Calculated properties

Formula & Space group & System & Functional & Result \\
\hline
tetragonal ErOI & P4/ncc & - & r2SCAN+rVV10 & volume per atom 24.2 Å3/atom \\
triclinic Ta$_{3}$CuO$_{8}$ & P$\bar{1}$ & - & r2SCAN meta-GGA & net spin moment 0.00 Bohr magnetons per atom \\
orthorhombic Ga$_{4}$Au$_{3}$NaS$_{8}$ & Pbam & - & r2SCANh & calculated energy gap including spin-orbit interaction 2.50 eV; crystallographic density D$_{x}$ 5.34 g/cc; energy above the convex hull of competing phases 27 meV/atom \\
tetragonal Co$_{2}$BaGe$_{2}$ & I4/mmm & (001) slab & r2SCAN meta-GGA & surface energy per unit area 0.82 J/m2 \\